DFT results

NiTeS (P3m1), 2D form, 4L / HSE06+D3(BJ) / calculated band gap 0.00 eV